HfCu4Zn (F-43m, cubic) was studied in WC, where its average DOS within approximately ±0.2 eV of the Fermi level equals 0.198 states/eV per atom.
ScCu4Al (F-43m, cubic) was studied in DFT-r2SCAN, where its average DOS within approximately ±0.2 eV of the Fermi level equals 0.150 states/eV per atom.
Within DFT-PBEsol, AlSc2Zr (P4/mmm, tetragonal) (in the MgSc2Zr lattice) is found to have an average DOS within approximately ±0.2 eV of the Fermi level of 1.056 states/eV per atom, a ⟨v_F⟩ of 2.377 10⁵ m/s, a direction-averaged ω_p of 3.218 eV, a free-carrier plasma energy in the ab plane of 3.512 eV, a c-axis unscreened plasma energy of 2.530 eV and a direction-averaged ρλ of 15.45 10⁻¹⁶ Ω m².
Within LDA+SOC, BaCaZnAu2 (I-4m2, tetragonal) is found to have an average DOS within approximately ±0.2 eV of the Fermi level of 0.595 states/eV per atom.
Within DFT-PBEsol, RuAgZn2 (Fm-3m, cubic) is found to have an average DOS within approximately ±0.2 eV of the Fermi level of 0.339 states/eV per atom, a ⟨v_F⟩ of 5.651 10⁵ m/s, a G_H of 62.85 GPa, an isotropic Young's modulus in the Voigt–Reuss–Hill (VRH) scheme of 167.3 GPa, a second-order elastic constant C11 of 208.7 GPa and a second-order elastic constant C12 of 143.5 GPa.
Within DFT-PBEsol, SrScAg2 (P4/mmm, tetragonal) (remark: doubtful: the average over energy may be far from the value at the Fermi level itself, and can even change the other way) is found to have an average DOS within approximately ±0.2 eV of the Fermi level of 0.814 states/eV per atom.
ScCdPd4 (F-43m, cubic) was studied in WC, where its average DOS within approximately ±0.2 eV of the Fermi level equals 0.418 states/eV per atom.
Rh3Ag (Cmmm, orthorhombic) was studied in N12, where its average DOS within approximately ±0.2 eV of the Fermi level equals 1.779 states/eV per atom and its ⟨v_F⟩ equals 2.920 10⁵ m/s.
Within DFT (LDA), CaGeO2S (P4mm, tetragonal) is found to have an average DOS within approximately ±0.2 eV of the Fermi level of 0.157 states/eV per atom.
Within DFT-PBEsol, La2PtCu (Amm2, orthorhombic) ((100) plane strained biaxially by -1.2%) is found to have an average DOS within approximately ±0.2 eV of the Fermi level of 0.941 states/eV per atom, a ⟨v_F⟩ of 3.548 10⁵ m/s, an E(ε) − E(0) of 1.762 meV atom⁻¹ and a mean in-plane stress (negative in compression) of -0.910 GPa.
Within HISS, ZrPt (Pmma, orthorhombic) (in the TiPt lattice) is found to have an average DOS within approximately ±0.2 eV of the Fermi level of 0.453 states/eV per atom and a ⟨v_F⟩ of 6.619 10⁵ m/s.
Within DFT-PBEsol, CuNi2Al3 (P4/mmm, tetragonal) is found to have an average DOS within approximately ±0.2 eV of the Fermi level of 0.317 states/eV per atom, a G_H of 70.78 GPa, an isotropic Young's modulus in the Voigt–Reuss–Hill (VRH) scheme of 184.7 GPa, a second-order elastic constant C11 of 200.1 GPa, a second-order elastic constant C12 of 146.9 GPa and a second-order elastic constant C13 of 131.1 GPa.
AgCu3Al4 (Cmmm, orthorhombic) was studied in DFT-PBEsol, where its average DOS within approximately ±0.2 eV of the Fermi level equals 0.265 states/eV per atom.
BaSrCu3O5 (Amm2, orthorhombic) ((001) plane strained biaxially by -3%) was studied in MS1, where its average DOS within approximately ±0.2 eV of the Fermi level equals 0.205 states/eV per atom.
Within r2SCAN+SOC, Ta3InB (Pm-3m, cubic) (in the Zr3InB lattice) is found to have an average DOS within approximately ±0.2 eV of the Fermi level of 1.031 states/eV per atom.
CaY3 (P-6m2, hexagonal) was studied in WC, where its average DOS within approximately ±0.2 eV of the Fermi level equals 1.844 states/eV per atom and its ⟨v_F⟩ equals 1.631 10⁵ m/s.
Sc4In2N (I4/mmm) was studied in SOGGA, where its average DOS within approximately ±0.2 eV of the Fermi level equals 0.698 states/eV per atom.
CuZn2Ge (P63/mmc, hexagonal) was studied in OFR2, where its average DOS within approximately ±0.2 eV of the Fermi level equals 0.326 states/eV per atom.
HfZn3 (Pm-3m) was studied in revTPSS, where its average DOS within approximately ±0.2 eV of the Fermi level equals 0.581 states/eV per atom and its ⟨v_F⟩ equals 4.879 10⁵ m/s.
Within DFT (LDA), FeCr2S4 (C2/m, monoclinic) (at 3 GPa) is found to have an average DOS within approximately ±0.2 eV of the Fermi level of 0.600 states/eV per atom.
Hf2PdN (P63/mmc) was studied in DFT (LDA), where its average DOS within approximately ±0.2 eV of the Fermi level equals 0.689 states/eV per atom.
Within DFT-HSE06, Hf2SiN (P63/mmc, hexagonal) is found to have an average DOS within approximately ±0.2 eV of the Fermi level of 0.285 states/eV per atom.
Ta5Pt (C2/m, monoclinic) ((100) plane strained biaxially by +1.5%) was studied in DFT-r2SCAN, where its average DOS within approximately ±0.2 eV of the Fermi level equals 0.635 states/eV per atom, its E(ε) − E(0) equals 7.012 meV atom⁻¹ and its mean in-plane stress (negative in compression) equals 4.228 GPa.
Within BEEF-vdW, NbCuNi6 (Cmmm) is found to have an average DOS within approximately ±0.2 eV of the Fermi level of 1.115 states/eV per atom.
Within DFT-r2SCAN, Ti5AgAl4 (P4/mmm, tetragonal) is found to have an average DOS within approximately ±0.2 eV of the Fermi level of 0.813 states/eV per atom.
TiAg5 (P-62m, hexagonal) (in the ScAg5 lattice) was studied in DFT-PBEsol, where its average DOS within approximately ±0.2 eV of the Fermi level equals 0.816 states/eV per atom, its direction-averaged ω_p equals 3.981 eV, its free-carrier plasma energy in the ab plane equals 4.111 eV, its c-axis unscreened plasma energy equals 3.706 eV, its direction-averaged ρλ equals 11.36 10⁻¹⁶ Ω m² and its ρλ figure of merit for basal-plane transport equals 11.35 10⁻¹⁶ Ω m².
Within DFT-r2SCAN, Ag2Cu3Al2 (C2/m, monoclinic) (-3% axial strain along [001] at fixed cross-section) is found to have an average DOS within approximately ±0.2 eV of the Fermi level of 0.252 states/eV per atom, an E(ε) − E(0) of 7.309 meV atom⁻¹ and a longitudinal stress in uniaxial tension (+) or compression (−) of -5.625 GPa.
Within rVV10, TiMoS2Te2 (P3m1, trigonal) ([11-20]–[0001] shear strain: +3%) is found to have an average DOS within approximately ±0.2 eV of the Fermi level of 0.394 states/eV per atom, an E(ε) − E(0) of 0.482 meV atom⁻¹ and a τ of 0.196 GPa.
MgSc2Ni (P4/mmm) was studied in DFT (LDA), where its average DOS within approximately ±0.2 eV of the Fermi level equals 0.760 states/eV per atom and its ⟨v_F⟩ equals 3.307 10⁵ m/s.
RhPt2Ga2 (P-3m1) was studied in LDA (VWN), where its average DOS within approximately ±0.2 eV of the Fermi level equals 0.221 states/eV per atom.
Within DFT-HSE06, TiRuNiZn (Pmmm) is found to have an average DOS within approximately ±0.2 eV of the Fermi level of 0.199 states/eV per atom and a ⟨v_F⟩ of 4.032 10⁵ m/s.
HfZrZnIn (I4/mmm) (at 10 GPa) was studied in DFT-r2SCAN, where its average DOS within approximately ±0.2 eV of the Fermi level equals 0.728 states/eV per atom.